| Compound | Symmetry | System | Theory | Remark | Result |
|---|---|---|---|---|---|
| nickel iron aluminum sulfide NiFeAl$_{2}$S$_{5}$ | R3m, No. 160 | - | r2SCAN+rVV10 | - | mass density 3.29 g cm⁻³; E$_{compound}$ − E$_{competing}$ phases 48 meV per atom; cohesive energy per atom 4.52 eV per atom |
| intermetallic V$_{2}$Mn$_{3}$Al | P$\bar{3}$m1, No. 164 | no spin | DFT-r2SCAN | - | formation energy -0.12 eV per atom |
| ruthenium phosphide Ru$_{3}$P$_{4}$ | I4$_{1}$22, No. 98 | - | r2SCAN+rVV10 | - | average volume per atom 14.3 Å^3/atom |
| Ni2ScRuO6 (nickel scandium ruthenium oxide) | R3 | - | r2SCAN+U | - | formation energy -1.88 eV per atom |
| iron oxide Fe$_{11}$O$_{16}$ | Imma, No. 74 | - | r2SCAN+U | - | mass density 4.85 g cm⁻³; E$_{compound}$ − E$_{competing}$ phases 58 meV per atom |
| lanthanum indium gallium oxide LaInGa$_{2}$O$_{6}$ | P2$_{1}$2$_{1}$2$_{1}$, No. 19 | - | DFT-r2SCAN | - | total magnetic moment per atom 0.00 μB per atom |
| bismuth titanium osmium oxide BiTiOsO$_{6}$ | Pna2$_{1}$, No. 33 | (001) facet | DFT-r2SCAN | may be polar | γ$_{surf}$ 1.08 J/m² |
| CeMnFeB6 | C2/m | - | DFT-r2SCAN | - | formation energy -0.54 eV per atom |
| potassium barium iron oxide K$_{2}$BaFe$_{6}$O$_{11}$ | P4bm, No. 100 | - | r2SCAN+U | - | bulk modulus B$_{0}$ 64 GPa |
| Ba3B19O7 | P21 | - | DFT-r2SCAN | - | shear modulus 129 GPa; Young's modulus (Y) 301 GPa |
| RhCu$_{2}$O$_{2}$F | P2$_{1}$/m, No. 11 | - | DFT-r2SCAN | - | total magnetic moment per atom 0.00 μB per atom |
| scandium indium nitride Sc$_{3}$In$_{2}$N$_{5}$ | R$\bar{3}$m, No. 166 | - | DFT-r2SCAN | - | mass density 6.03 g cm⁻³; E$_{compound}$ − E$_{competing}$ phases 154 meV per atom; cohesive energy per atom 5.28 eV per atom |
| Nb3V2Mn7 | R3m | - | DFT-r2SCAN | - | average volume per atom 13.9 Å^3/atom |
| copper titanium oxide CuTiO$_{2}$ | C2/m, No. 12 | - | r2SCAN+U | - | total magnetic moment per atom 0.00 μB per atom |
| YMgCu4 | F-43m | compare: mixture | BEEF-vdW | - | energy of formation ΔE$_{f}$ at the BEEF-vdW level -0.244 eV per atom; BEEF-vdW ensemble standard deviation of the formation energy 0.043 eV per atom; spread in the energy relative to the mixture of competing phases 15 meV per atom; fraction of ensemble samples in which its formation from the competing phases is energetically favourable 98 % |
| bismuth niobium oxide BiNbO$_{4}$ | P6$_{3}$, No. 173 | - | DD-r2SCANH with spin-orbit coupling | - | lowest direct band-to-band transition energy minus band gap in DD-r2SCANH 0.00 eV |
| Ca$_{3}$Li$_{6}$Rb$_{2}$B$_{24}$F$_{8}$ | P4/mmm, No. 123 | - | r2SCAN+rVV10 | - | formation energy -1.35 eV per atom |
| cesium zinc antimonide CsZnSb | P6$_{3}$/mmc, No. 194 | - | G0W0 from r2SCAN (with r2SCAN's spin-orbit coupling added) | - | minimum vertical band gap from one-shot GW with spin-orbit coupling 1.16 eV; computed G₀W₀+SOC gap difference E$_{g}$(direct) − E$_{g}$(fundamental) 0.08 eV |
| Ni$_{2}$BO$_{4}$ | Pnma, No. 62 | - | r2SCAN+U | - | mass density 5.21 g cm⁻³; E$_{compound}$ − E$_{competing}$ phases -12 meV per atom |
| lithium magnesium manganese oxide Li$_{2}$MgMn$_{2}$O$_{6}$ | C222$_{1}$, No. 20 | - | DFT-r2SCAN | the magnetic order is undecided | largest atom-resolved magnetic moment 2.52 Bohr magnetons; volume magnetization μ$_{0M}$ 0.00 T; energy by which FM order is favored over the best competing order -0.2 meV per magnetic atom |
| Al$_{2}$Sr$_{2}$SiO$_{7}$ | P2$_{1}$, No. 4 | - | DFT-r2SCAN | - | average volume per atom 13.5 Å^3/atom |
| intermetallic CoNi$_{4}$Cu | Pmmm, No. 47 | - | DFT-r2SCAN | - | shear modulus 89 GPa; Young's modulus (Y) 234 GPa |
| GeWTe3 | P312 | - | r2SCAN+rVV10 | - | mass density 7.84 g cm⁻³; E$_{compound}$ − E$_{competing}$ phases 37 meV per atom; cohesive energy per atom 4.05 eV per atom |
| titanium vanadium oxide TiV$_{2}$O$_{6}$ | Pmn2$_{1}$, No. 31 | - | r2SCAN+U | - | mass density 4.51 g cm⁻³; E$_{compound}$ − E$_{competing}$ phases 10 meV per atom |